Calculated properties

Compound  Space group  Method  Result
Ag5Al  #10  r2SCAN  absorptive part of the interband relative permittivity at 0.5 eV 56; absorptive part of the interband relative permittivity at 0.75 eV 50; absorptive part of the interband relative permittivity at 1 eV 34; absorptive part of the interband relative permittivity at 1.25 eV 22; absorptive part of the interband relative permittivity at 1.5 eV 16; absorptive part of the interband relative permittivity at 2 eV 7.0
Ga4LaNb2  #139  r2SCAN  absorptive part of the interband relative permittivity at 3 eV 19; absorptive part of the interband relative permittivity at 5 eV 9.2